Simulation summary

- WGeAs (space group C2/m): r²SCAN computed energy gap between occupied and unoccupied states 0.000 eV
- In5Ga2P2As5 (space group Cm): mBEEF computed energy gap between occupied and unoccupied states 0.080 eV
- In7As2Sb5 (space group P1), neutral Sb interstitial, 42-atom cell: r²SCAN (remark: doubtful: the moment doesn't fit the electron count, so bands are partly filled on this k-mesh) computed energy gap between occupied and unoccupied states 0.000 eV
- Sb4STe5 (space group Pm), bismuth substitutional on tellurium (site 5 of 5), 5% Bi: rVV10 computed energy gap between occupied and unoccupied states 0.000 eV
- Ba4CoTaO8 (space group Cmmm), potassium substitutional on barium (site 2 of 2), 1 in 12: PBEsol computed energy gap between occupied and unoccupied states 0.000 eV
- Y2SiMoO8 (space group C2), neutral molybdenum-on-yttrium antisite (site 1 of 2), 24-atom cell: DD-RSH-CAM computed energy gap between occupied and unoccupied states 2.344 eV, total spin moment ms of the cell 3 μB, highest spin moment of any atom 2.537 μB
- In2Ga2PSb3 (space group Amm2): r²SCAN computed energy gap between occupied and unoccupied states 0.000 eV
- GaAlNP (space group P3m1): HSE06 computed energy gap between occupied and unoccupied states 0.000 eV
- Sn5Si7 (space group Pmm2), neutral silicon vacancy defect (site 3 of 7), 24-atom cell: PBEsol0 (remark: doubtful: the moment doesn't fit the electron count, so bands are partly filled on this k-mesh) computed energy gap between occupied and unoccupied states 0.000 eV, total spin moment ms of the cell 0.749 μB, highest spin moment of any atom 0.059 μB
- Cu2CdSnSe3Te (space group P1): r2SCAN+rVV10 computed energy gap between occupied and unoccupied states 0.000 eV
- rock-salt tin telluride (space group Fm-3m), selenium substitutional on tin, 1 in 16: LMBJ computed energy gap between occupied and unoccupied states 0.000 eV
- double perovskite MgLa2GeO6, antimony substitutional on magnesium, 1 in 7: DSH computed energy gap between occupied and unoccupied states 2.166 eV, total spin moment ms of the cell 1 μB, highest spin moment of any atom 0.156 μB
- Ti3Ni4Ge2Si2 (space group C2/m), Zn substituting for Ni, 1 in 12: OFR2 computed energy gap between occupied and unoccupied states 0.000 eV
- Ge11Si (space group R3): PBEsol computed energy gap between occupied and unoccupied states 0.000 eV
- Ca2MnI6, silver substitutional on manganese in a sheet, 1 in 4: r²SCAN (remark: doubtful: differences from other cells or methods may come from unequal k-meshes, smearings or other settings) computed energy gap between occupied and unoccupied states 0.000 eV
- Al2NP (space group P3m1), tin substitutional on phosphorus (site 2 of 2), 1 in 8: LDA computed energy gap between occupied and unoccupied states 0.000 eV
- TiAl2Br8 (space group C2/c), Si substituting for Al, 1 in 8: HSE06+D3(BJ) computed energy gap between occupied and unoccupied states 1.551 eV, total spin moment ms of the cell 7 μB, highest spin moment of any atom 1.640 μB
- Zn5S4Te (space group I-4), neutral hydrogen interstitial defect, 30-atom cell: HSE06 computed energy gap between occupied and unoccupied states 1.361 eV, total spin moment ms of the cell 1 μB, highest spin moment of any atom 0.417 μB
- Sc2In3AlN6 (space group P2/m), lead substitutional on indium (site 1 of 2), 1 in 6: HSE06 computed energy gap between occupied and unoccupied states 0.000 eV
- Cs2Cd2SPo2 (space group C2/m), neutral cadmium vacancy defect, 28-atom cell: DD-RSH-CAM computed energy gap between occupied and unoccupied states 0.000 eV
- Ga6As5Sb (space group Pmm2), neutral arsenic vacancy defect (site 2 of 3), 24-atom cell: PBEsol (remark: doubtful: the moment doesn't fit the electron count, so bands are partly filled on this k-mesh) computed energy gap between occupied and unoccupied states 0.000 eV
- Ti4AlN3 (space group P63/mmc), chromium substitutional on aluminum, 12.5% Cr: HSE06 computed energy gap between occupied and unoccupied states 0.000 eV, highest spin moment of any atom 3.657 μB
- 2H-molybdenum diselenide (space group P63/mmc), cobalt substitutional on molybdenum, 1 in 8: rVV10 computed energy gap between occupied and unoccupied states 0.000 eV
- zircon-type ZrSiO4, iridium substitutional on zirconium, 1 in 6: HSE06 computed energy gap between occupied and unoccupied states 2.278 eV, total spin moment ms of the cell 1 μB, highest spin moment of any atom 0.712 μB
- double perovskite strontium aluminum tantalate (space group Fm-3m), indium substitutional on strontium, 25% In: HSE06 computed energy gap between occupied and unoccupied states 0.000 eV
- H2CdO2 (space group Cm), silver substitutional on cadmium, 1 in 6: GW (G0W0@HSE06) computed energy gap between occupied and unoccupied states 3.374 eV
- Ge3As2P (space group C2/m), neutral germanium vacancy defect (next to 3 As and 1 Ge), 36-atom cell: rVV10 (remark: doubtful: the cell, or its vacuum, may be too small for this result) computed energy gap between occupied and unoccupied states 0.000 eV
- In2PAs (space group R3), Se substituting for As (site 1 of 2), 1 in 8: SG4 computed energy gap between occupied and unoccupied states 0.000 eV
- TiSn3S7Se (space group R3m), neutral sulfur vacancy defect (site 1 of 3), 24-atom cell: PBEsol computed energy gap between occupied and unoccupied states 0.000 eV
- LiAuP2 (space group C2/m), Sb substituting for P, 8.33% Sb: LDA computed energy gap between occupied and unoccupied states 0.000 eV
- CsVS2O8 (space group P-3), neutral sulfur self-interstitial, 36-atom cell: HSE06 computed energy gap between occupied and unoccupied states 2.794 eV, total spin moment ms of the cell 6 μB, highest spin moment of any atom 1.666 μB
- InGa3P3As (space group Pm), neutral phosphorus-on-indium antisite, 32-atom cell: GW (G0W0@HSE06) computed energy gap between occupied and unoccupied states 0.973 eV